Simulation summary

Compound & Symmetry & Case & Theory & Remark & Surface energy per unit area [J/m²] \\
\hline
orthorhombic Na₂Zn₂Si₂O₇(0 1 1) slab & Ama2, #40 & - & DFT (r2SCAN) & perhaps lowered by a distortion & 0.87 \\
SrMg2Ga2N4 & Cm & (30-1) surface & DFT (r2SCAN) & may be polar & 1.30 \\
Co2CrAl & Fm-3m & (331) surface & DFT (r2SCAN) & - & 2.79 \\
AlSi2P & I-42d & (001) surface & DFT (r2SCAN) & - & 1.06 \\
hexagonal LiNbO₂(0001) slab & P6₃/mmc, #194 & - & DFT (r2SCAN) & - & 1.14 \\
hexagonal Hf₅AgSn₃(101̄0) slab & P6₃/mcm, #193 & - & DFT (r2SCAN) & - & 1.36 \\
tetragonal PrMnCoSi₂(1 0 5) slab & I4̄m2, #119 & - & DFT (r2SCAN) & - & 1.59 \\
LiLa4CuO8 & Cmmm & (111) surface & DFT (r2SCAN) & - & 1.13 \\
tetragonal ZrWN₂(1 0 2) slab & P4/mmm, #123 & - & DFT (r2SCAN) & - & 0.75 \\
monoclinic Zn₂Sn₂Sb₃N(1 0 0) slab & C2, #5 & - & DFT (r2SCAN) & - & 0.42 \\
monoclinic HfTi₅N₅(0 1 0) slab & C2/m, #12 & - & DFT (r2SCAN) & - & 1.63 \\
rhombohedral Sc₄HfN₄(101̄7) slab & R3̄m, #166 & - & DFT (r2SCAN) & - & 1.57 \\
orthorhombic Sc₂TiO₅(0 1 1) slab & Cmcm, #63 & - & DFT (r2SCAN) & - & 1.05 \\
ScMn2B2 & I4/mmm & (114) surface & DFT (r2SCAN) & - & 2.58 \\
monoclinic Zr₄Zn₂O(2 0 3̄) slab & C2/m, #12 & - & DFT (r2SCAN) & - & 1.74 \\
SnI2Cl2 & C2/c & (310) surface & r2SCAN+rVV10 & - & 0.12 \\